Computed values

At the r2SCAN+rVV10 level, ZnSi2Te (R3m) shows a formation energy per atom of -0.07 eV atom⁻¹.

According to r2SCAN, ZrNb<sub>3</sub>O<sub>6</sub> (zirconium niobium oxide) (#148) has a formation energy per atom of -2.89 eV atom⁻¹.